First-principles data

Calculations on the (0001) face of PbBa2B6O12 (R-3c) with r²SCAN+rVV10 yield a semi-local DFT electron affinity (EA) of 0.48 eV and a semilocal ionisation potential IP = E_vac − EV of 5.03 eV.